Calculated properties

r2SCAN meta-GGA gives Ga3AlIn2N6 [P31m, trigonal] a heat of formation of -0.6 eV per atom.

GGA-PBEsol gives Zr4Nb2C3N3 [P-3m1, trigonal] (ordered P-3m1 structure with 17% unlike-atom pairs) a heat of formation of -1.3 eV per atom.

GGA-PBE gives Cs2NiO2 [I4/mmm, tetragonal] (remark: doubtful: it includes the strain energy of another functional's geometry) a heat of formation of -1.1 eV per atom.

r2SCAN meta-GGA predicts that CrMoO6 [P4/mbm] has a heat of formation of -1.6 eV per atom.

PBE+U predicts that Bi2CoNiO6 [C2/c, monoclinic] has a heat of formation of -1.4 eV per atom.

LAK gives Ba3In2O3S3 [Imm2] (remark: doubtful: it includes the strain energy of another functional's geometry) a heat of formation of -2.0 eV per atom.

PBE+U predicts that SrCuMnF6 [P-31c, trigonal] has a heat of formation of -3.0 eV per atom.

Experimentally, Ge3N4 (phase not stated) has a formation enthalpy of -65.3 kJ/mol, or -0.0967 eV/atom (298 K). PET-OMat-S (machine-learned potential) predicts that beta-Ge3N4 [P63/m] (started as P63) has a heat of formation of -0.1 eV per atom.

rVV10 predicts that ordered Sn0.5Ge0.5Se [P4mm, tetragonal] has a heat of formation of -0.2 eV per atom.

GGA-PBEsol gives VTaO4 [I41md, tetragonal] a heat of formation of -2.7 eV per atom.

rev-vdW-DF2 predicts that Cd2ZnO3 [C2/m, monoclinic] (remark: doubtful: it includes the strain energy of another functional's geometry) has a heat of formation of -1.0 eV per atom.

AM05 predicts that CaAgCoAs2 [I-4m2, tetragonal] (remark: doubtful: it includes the strain energy of another functional's geometry) has a heat of formation of -0.3 eV per atom.